Computed values

| formula | space group | functional | average volume per atom [A^3/atom] |
|---|---|---|---|
| Au8Sn2Si | C2/m | r2SCAN | 19 |
| La6RhSe3S2 | C2/m | r2SCAN+rVV10 | 27 |